DFT results

[DFT-r2SCAN] TaNbRu₂Co₂Pt₂ (space group Pmmm, No. 47), 1/1 SL: mean distance from Ta to its 12 nearest neighbours = 2.704 Å
[DFT-r2SCAN] TaNbPd₆ (space group Pmm2, No. 25), 1/1 SL: mean distance from Ta to its 12 nearest neighbours = 2.784 Å